Simulation summary

- V5Al3 (space group I-4m2): r²SCAN DOS near EF (about ±0.2 eV) 0.625 states/eV per atom
- TaPtTe5 (space group Cmcm, #63), 2D sheet, layer count 2: rev-vdW-DF2 DOS near EF (about ±0.2 eV) 0.274 states/eV per atom
- CaHf4Zn5 (space group P4/mmm), (110) surface, 9.4 Å film: GGA-PBEsol DOS near EF (about ±0.2 eV) 0.803 states/eV per atom
- PtPd6Ag2(100) (space group C2/m, #12), film thickness 12.4 Å: r²SCAN DOS near EF (about ±0.2 eV) 1.377 states/eV per atom
- V2MoRu3(101) (space group P4/mmm, #123), film thickness 11.1 Å: r²SCAN DOS near EF (about ±0.2 eV) 0.617 states/eV per atom, electron spin polarization in an energy window around EF 4.43 %, largest local magnetic moment (spin contribution) 1.798 Bohr magnetons
- Sc2SbTe (space group R3m, #160): rev-vdW-DF2 DOS near EF (about ±0.2 eV) 0.711 states/eV per atom, average band velocity magnitude at EF 2.752 10⁵ m/s
- Ti5In2Sb (space group I4/mmm), (100) surface, 8.3 Å film: GGA-PBEsol DOS near EF (about ±0.2 eV) 1.096 states/eV per atom
- Zr3Pt2PdZn3(10-10) (space group P-62m, #189), film thickness 18.6 Å: GGA-PBEsol DOS near EF (about ±0.2 eV) 0.662 states/eV per atom
- Mn4GaAl, (100) surface slab, film thickness ca. 8 Å, Miller indices {110} in the underlying tetragonal lattice, Si substitution at the outermost Al positions: HSE DOS near EF (about ±0.2 eV) 0.230 states/eV per atom, electron spin polarization in an energy window around EF 9.38 %, largest local magnetic moment (spin contribution) 3.819 Bohr magnetons
- Zr2RuZn(110) (space group P4/mmm, #123), film thickness 11.5 Å: HSE DOS near EF (about ±0.2 eV) 0.410 states/eV per atom
- Zr3Ta2C5(100) (space group C2/m, #12), film thickness 18.7 Å: r²SCAN DOS near EF (about ±0.2 eV) 0.356 states/eV per atom
- Ni2Si(10-10) (space group P-62m, #189), film thickness 22.1 Å: HSE DOS near EF (about ±0.2 eV) 0.280 states/eV per atom